{"formula": "(001) face of bare monoclinic WO3", "case": "ordered monolayer of the carboxylic acid C12H24O3 (R-COOH → RCOO* + H*, R = 11-hydroxyundecyl, H* on a surface anion), surface density 3.69 molecules per nm², 2 in each cell", "xc": "r²SCAN+rVV10 on rev-vdW-DF2 geometries", "remark": "not checked against measurements; protons moved, so the layer isn't quite the equation's product", "reaction energy per molecule (from the uncoated surface and the gas, negative if favourable) [eV]": -2.32}
{"formula": "pristine Cu(111)", "case": "ordered monolayer of the thiol C11H24OS (R-SH → RS* + ½ H2, R = 11-hydroxyundecyl), surface density 5.21 molecules per nm², 2 in each cell", "xc": "r²SCAN+rVV10 on rev-vdW-DF2 geometries", "remark": "not checked against measurements; without the metal adatoms that real thiolates bind", "reaction energy per molecule (from the uncoated surface and the gas, negative if favourable) [eV]": -2.35}
{"formula": "pristine W(110)", "case": "ordered monolayer of the alkyne C12H5F17 (R-C≡CH → RCC* + ½ H2, R = 1H,1H,2H,2H-perfluorodecyl), surface density 3.54 molecules per nm², 1 in each cell", "xc": "rev-vdW-DF2", "remark": "not checked against measurements", "reaction energy per molecule (from the uncoated surface and the gas, negative if favourable) [eV]": -4.58, "reaction energy per area (from the uncoated surface and the gas, negative if favourable) [eV/nm²]": -16.2, "work function of the uncoated surface [eV]": 5.07}
{"formula": "bare wurtzite ZnO(10-10)", "case": "ordered monolayer of the phosphonic acid C12H27O3P (R-PO(OH)2 → RPO3H* + H*, R = dodecyl, H* on a surface anion), surface density 2.39 molecules per nm², 2 in each cell", "xc": "rev-vdW-DF2", "remark": "not checked against measurements", "reaction energy per molecule (from the uncoated surface and the gas, negative if favourable) [eV]": -4.07, "reaction energy per area (from the uncoated surface and the gas, negative if favourable) [eV/nm²]": -9.7}
{"formula": "bare Cu2O(111) surface", "case": "ordered monolayer of the sulfonic acid C8H18O3S (R-SO3H → RSO3* + H*, R = octyl, H* on a surface anion), surface density 4.84 molecules per nm², 3 in each cell", "xc": "BEEF-vdW on rev-vdW-DF2 geometries", "remark": "not checked against measurements; a non-stoichiometric surface may be more stable; not every molecule is bonded to the surface; protons moved, so the layer isn't quite the equation's product; includes a rearrangement of the surface", "reaction energy per molecule (from the uncoated surface and the gas, negative if favourable) [eV]": -1.92}
{"formula": "bare Au(111)", "case": "ordered monolayer of the phosphonic acid C8H19O3P (R-PO(OH)2 → RPO3* + H2, R = octyl), 3.43 molecules per nm², 1 per cell", "xc": "optB88-vdW on rev-vdW-DF2 geometries", "remark": "not checked against measurements; without the herringbone reconstruction", "reaction energy per molecule (from the uncoated surface and the gas, negative if favourable) [eV]": 0.34}
{"formula": "(001) face of bare monoclinic HfO2", "case": "ordered monolayer of the thiol C10H5F17S (R-SH → RS* + H*, R = 1H,1H,2H,2H-perfluorodecyl, H* on a surface anion), surface density 3.79 molecules per nm², 1 in each cell", "xc": "optB88-vdW on rev-vdW-DF2 geometries", "remark": "not checked against measurements", "reaction energy per molecule (from the uncoated surface and the gas, negative if favourable) [eV]": -2.71}
{"formula": "bare TiN(100)", "case": "ordered monolayer of the thiol C11H24OS (R-SH → RS* + ½ H2, R = 11-hydroxyundecyl), 3.74 molecules per nm², 1 per cell", "xc": "BEEF-vdW on rev-vdW-DF2 geometries", "remark": "not checked against measurements", "reaction energy per molecule (from the uncoated surface and the gas, negative if favourable) [eV]": -1.40, "work function of the uncoated surface [eV]": 3.15}
{"formula": "clean α-Al2O3(0001) surface", "case": "ordered monolayer of the carboxylic acid C13H26O2 (R-COOH → RCOO* + H*, R = dodecyl, H* on a surface anion), surface density 3.41 molecules per nm², 2 in each cell", "xc": "BEEF-vdW on rev-vdW-DF2 geometries", "remark": "not checked against measurements", "reaction energy per molecule (from the uncoated surface and the gas, negative if favourable) [eV]": -2.99}
{"formula": "pristine Ag(111)", "case": "ordered monolayer of the phosphonic acid C4H11O3P (R-PO(OH)2 → RPO3H* + ½ H2, R = butyl), surface density 3.97 molecules per nm², 2 in each cell", "xc": "BEEF-vdW on rev-vdW-DF2 geometries", "remark": "not checked against measurements", "reaction energy per molecule (from the uncoated surface and the gas, negative if favourable) [eV]": -1.01, "work function of the uncoated surface [eV]": 4.67}
{"formula": "TiO2 (anatase, (101) surface, no adsorbates)", "case": "ordered monolayer of the alcohol C18H38O (R-OH → RO* + H*, R = octadecyl, H* on a surface anion), surface density 3.45 molecules per nm², 2 in each cell", "xc": "r²SCAN+rVV10 on rev-vdW-DF2 geometries", "remark": "not checked against measurements; protons moved, so the layer isn't quite the equation's product", "reaction energy per molecule (from the uncoated surface and the gas, negative if favourable) [eV]": -2.51}
{"formula": "pristine Ru(0001)", "case": "ordered monolayer of the thiol C11H25NS (R-SH → RS* + ½ H2, R = 11-aminoundecyl), surface density 5.29 molecules per nm², 1 in each cell", "xc": "BEEF-vdW on rev-vdW-DF2 geometries", "remark": "not checked against measurements", "reaction energy per molecule (from the uncoated surface and the gas, negative if favourable) [eV]": -2.63, "work function of the uncoated surface [eV]": 5.23}
{"formula": "OH-terminated α-quartz SiO2(0001) with 9.7 geminal OH groups per nm²", "case": "ordered monolayer of the silanetriol C4H12O3Si (O-H* + R-Si(OH)3 → O-Si(OH)2R* + H2O, R = butyl), surface density 3.25 molecules per nm², 2 in each cell", "xc": "rev-vdW-DF2", "remark": "not checked against measurements; the silanes aren't cross-linked; includes a rearrangement of the surface", "reaction energy per molecule (from the uncoated surface and the gas, negative if favourable) [eV]": -0.68, "reaction energy per area (from the uncoated surface and the gas, negative if favourable) [eV/nm²]": -2.2}
{"formula": "bare monoclinic ZrO2(-111)", "case": "ordered monolayer of the sulfonic acid C12H26O3S (R-SO3H → RSO3* + H*, R = dodecyl, H* on a surface anion), 4.51 molecules per nm², 2 per cell", "xc": "rev-vdW-DF2", "remark": "not checked against measurements", "reaction energy per molecule (from the uncoated surface and the gas, negative if favourable) [eV]": -3.10, "reaction energy per area (from the uncoated surface and the gas, negative if favourable) [eV/nm²]": -14.0}
{"formula": "pristine Mo(110)", "case": "ordered monolayer of the sulfonic acid C12H26O3S (R-SO3H → RSO3* + ½ H2, R = dodecyl), surface density 3.58 molecules per nm², 1 in each cell", "xc": "rev-vdW-DF2", "remark": "not checked against measurements", "reaction energy per molecule (from the uncoated surface and the gas, negative if favourable) [eV]": -3.38, "reaction energy per area (from the uncoated surface and the gas, negative if favourable) [eV/nm²]": -12.1, "work function of the uncoated surface [eV]": 4.86}
{"formula": "pristine Ta(110)", "case": "ordered monolayer of the phosphonic acid C18H39O3P (R-PO(OH)2 → RPO3H* + ½ H2, R = octadecyl), surface density 3.72 molecules per nm², 2 in each cell", "xc": "optB88-vdW on rev-vdW-DF2 geometries", "remark": "not checked against measurements", "reaction energy per molecule (from the uncoated surface and the gas, negative if favourable) [eV]": -5.29}
{"formula": "pristine Co(0001)", "case": "ordered monolayer of the amine C18H39N (R-NH2 → RNH2*, R = octadecyl), surface density 3.81 molecules per nm², 1 in each cell", "xc": "rev-vdW-DF2", "remark": "not checked against measurements", "reaction energy per molecule (from the uncoated surface and the gas, negative if favourable) [eV]": -2.21, "reaction energy per area (from the uncoated surface and the gas, negative if favourable) [eV/nm²]": -8.4, "work function of the uncoated surface [eV]": 5.22}